Compound  Symmetry  Case  Method  Remark  Calculated lowest direct band-gap energy E_dir [eV]  experimental value
NbAlO4  I41md  -  WC  -  2.147  -
Na2Ga2O2SSe  Pm  -1% biaxial strain in the (001) plane  mBJ  -  4.471  -
15R-ZnS  -  biaxially strained by +4.5% in the (0001) plane, cell otherwise fixed  DFT (r2SCAN)  doubtful: a label or description may not fit the structure that was computed  2.311  unstrained ZnS (sphalerite, F-43m): band gap = 3.54 eV (298 K)
HfLa2MgO6  R-3  -  WC  -  4.471  -
CaBaPCl  R3m  -  hybrid DFT (HSE06)  -  2.212  -
NbNaF6  Fm-3m  -  GW (G0W0 from HSE06)  -  11.06  -
Ga2BSb3  Imm2  -  TPSS  doubtful: the gap is so narrow that the bands may be crossed or inverted  0.207  -
KCs3Te2  P-4m2  -  PBEsol0  -  3.118  -
AlLiO2  I-42d  -  MGGAC  -  6.624  -
Al2CaO4  P21/m  -  M05  -  7.981  -
Ga2AgLiS4  I-42m  -  DFT (LDA)  -  1.517  -
AlInPSb  P2221  -  DFT (r2SCAN)  -  0.682  -
CdZn3Te4  R3m  +3% uniaxial strain along [11-20]  hybrid DFT (HSE06)  -  1.818  -
anticotunnite Li2O  -  +1.6% [100] uniaxial strain, lateral dimensions fixed  DFT (LDA)  -  5.794  -
Rb5NaSOTe  P4mm  -  evGW0@r2SCAN  -  2.467  -
Zr2TiPt3GeSi2  Imm2  +2.25% shear strain between [010] and [001]  DFT (r2SCAN)  -  1.567  -